DFT results

- interstitial O in a non-crystalline In-Ga-Zn mixed oxide (In:Ga:Zn = 4:2:3 by moles of metal), at a site where it rests at charge 0 as a peroxide ion, with O bonded to Ga at 1.92 Å, Zn at 2.08 Å, and O bonded to Zn at 1.94 Å, Zn at 1.99 Å, Fermi level at the conduction band minimum, against ½O2: r2SCAN (remark: a learned potential made the glass; not checked against measurements, and a related check on crystals missed; one site in one model) formation energy in charge state 0 0.87 eV, formation energy in charge state -2 -0.43 eV
- interstitial Cl in a-InGaZnO$_4$ at a reduced density of 4.75 g/cm³, at a site where it rests at charge -1 as a chloride ion, with Cl bonded to In at 2.47 Å, Zn at 2.80 Å, Fermi level at the conduction band minimum, against ½Cl2: DD-PBE0 (remark: a learned potential made the glass; not checked against measurements; one site in one model) formation energy in charge state -1 -2.59 eV
- an N vacancy near the interface of Si3N4 on the polar faces of GaN, 1.4 Å into the amorphous Si3N4 from interface 2, the N face, (000-1), of GaN against Si3N4, at a site bonded to 3 Si, Fermi level at the VBM of GaN, against N2 molecules: HSE06 (remark: one site in one model; not checked against measurements) defect formation energy in charge state +1 0.00 eV, defect formation energy in charge state 0 3.30 eV
- TiNI$_3$ adsorbate on the N/Ti-terminated TiN(100) facet: rev-vdW-DF2 (remark: this method missed its lab check) E$_{form}$ using solid Ti and HI, NH$_3$ and H$_2$ gases as references -6.58 eV
- surface-bound C atom on Al-terminated Al$_3$Ti(110): rev-vdW-DF2 (remark: this method missed its lab check) formation energy w.r.t. CH$_4$(g) + H$_2$(g) 2.13 eV
- O at an interstitial site in a-Ga$_2$O$_3$, at a site where it rests at charge 0 as a peroxide ion, with O bonded to Ga at 1.86 Å, Ga at 2.16 Å, and O bonded to Ga at 1.90 Å, Ga at 2.16 Å, Fermi level at the conduction band minimum, against ½O2: r2SCAN (remark: a learned potential made the glass; not checked against measurements, and a related check on crystals missed; one site in one model) formation energy in charge state 0 0.68 eV, formation energy in charge state -2 -1.39 eV
- Hf(NH)I$_3$ adsorbate on the Hf/N-terminated HfN(100) facet: rev-vdW-DF2 (remark: this method missed its lab check; the program warned about an electronic state) E$_{form}$ using solid Hf and HI, NH$_3$ and H$_2$ gases as references -9.03 eV
- nitrogen substituting for oxygen in amorphous indium gallium zinc oxide (In:Ga:Zn = 3:1:2), at an O site originally bonded to Zn at 1.93 Å, In at 2.17 Å, Zn at 2.22 Å, In at 2.26 Å, Fermi level at the conduction band minimum, against ½N2 and ½O2: r2SCAN (remark: a learned potential made the glass; not checked against measurements, and a related check on crystals missed; a single hole may be bound too weakly; one site in one model) formation energy in charge state 0 4.69 eV
- CCHCHCCCHC adsorbed on Ir(211): RPBE//rev-vdW-DF2 (remark: the same calculation in rev-vdW-DF2 missed its lab check) formation energy w.r.t. CH$_4$(g) + H$_2$(g) 9.61 eV
- CH$_2$CHC/C54-TiSi$_2$(131) (Si/Ti-terminated, axis convention a < b < c): RPBE//rev-vdW-DF2 (remark: the same calculation in rev-vdW-DF2 missed its lab check) formation energy w.r.t. CH$_4$(g) + H$_2$(g) 3.55 eV
- In on Hf's site near the interface of amorphous HfO2 on amorphous InGaZn4O7, 0.7 Å into the amorphous HfO2 from interface 1, at a site bonded to 5 O, Fermi level at the VBM of amorphous InGaZn4O7, against tetragonal In and hcp Hf: HSE06 (remark: one site in one model; a hybrid's energy for a metal is a doubtful reference; not checked against measurements) defect formation energy in charge state +1 5.60 eV, defect formation energy in charge state 0 7.23 eV, defect formation energy in charge state -1 8.67 eV
- Ru(10-15) with adsorbed cyclo-CCCHCH(O)CHCH: optB88-vdW//rev-vdW-DF2 (remark: the same calculation in rev-vdW-DF2 missed its lab check) E$_{form}$ (ref. H$_2$O(g), CH$_4$(g), H$_2$(g)) 5.72 eV
- cyclo[CCHCHCHCHCH] adsorbed on Si-terminated tetragonal MoSi2(112) precovered with 16.9 Si per nm², 1.24 nm² cell: rev-vdW-DF2 (remark: this method missed its lab check on clean surfaces; the surface itself rearranges; the layer rearranges into a lower form than its reference; the layer has a lower arrangement that the search missed) formation energy w.r.t. CH$_4$(g) + H$_2$(g) 5.54 eV, change in adsorption energy relative to the clean surface (positive = weaker binding) -0.17 eV
- N-doped amorphous Ga-Zn-O (one N_O, Ga:Zn = 5:1), at an O site originally bonded to Ga at 1.84 Å, Ga at 1.86 Å, Zn at 2.03 Å, Fermi level at the conduction band minimum, against ½N2 and ½O2: HSE06 (remark: a learned potential made the glass; not checked against measurements, and a related check on crystals missed; a single hole may be bound too weakly; one site in one model) formation energy in charge state 0 4.58 eV
- Me-amd adsorbed on Al/Ni-terminated NiAl(110) precovered with 12.8 Al per nm², 0.94 nm² cell, Me-amd: N,N'-dimethylacetamidinate: optB88-vdW//rev-vdW-DF2 (remark: the same calculation in rev-vdW-DF2 missed its lab check on clean surfaces) E$_{form}$ (ref. CH$_4$(g), NH$_3$(g), H$_2$(g)) 2.70 eV, change in adsorption energy relative to the clean surface (positive = weaker binding) -0.27 eV
- Rh(MeCp) adsorbed on Rh(111): optB88-vdW//rev-vdW-DF2 (remark: the same calculation in rev-vdW-DF2 missed its lab check) formation energy referenced to solid Rh and gas-phase CH$_4$ and H$_2$ 5.36 eV